1. Ir(111) with one fcc-bound O atom per four top-layer Ir atoms (2×2 periodicity), surface Ir atom (bonded to 9 Ir, and to C of the adsorbate; 1.1 Å below the adsorbate-free surface's top heavy atom) beside reacted CF2 (split into CF (on Ir and O) and F (on Ir)), θ = 0.98 nm⁻²: r2SCAN on r2SCAN+rVV10 geometries (remark: other products may be lower) Bader charge of Ir (ground state) 0.09 e, Bader charge of Ir (with the core hole, counting its charge) -0.08 e